When interstitial N in Sr2TaN3 [C2/c] is calculated with HSE06 (remark: further charges may be stable), the (+3/+1) defect level above the top of the valence band is 0.31 eV, the (+3/+1) defect level below the bottom of the conduction band is 3.20 eV, the (+1/0) defect level above the top of the valence band is 0.98 eV, the (+1/0) defect level below the bottom of the conduction band is 2.53 eV, the (0/-1) defect level above the top of the valence band is 2.25 eV and the (0/-1) defect level below the bottom of the conduction band is 1.27 eV. When a neodymium dopant on a tin site in monoclinic titanium tin oxide (TiSnO₃) [P2₁/m] is calculated with r2SCAN+rVV10 with HSE06 band edges (remark: further charges may be stable), the ZPL position for hole capture by a center of charge 0 is 2.45 eV, the structural relaxation energy after a defect of charge 0 captures a hole is 0.75 eV, the average vibrational quantum for hole capture by a center of charge 0 is 75 meV, the lower bound on the electron–phonon coupling strength (Huang–Rhys S) for hole capture at defect charge 0 is 10.0, the classical NMP hole-capture barrier (initial charge state 0) is 0.98 eV and the luminescence peak if a centre of charge 0 captures a hole radiatively is 1.71 eV.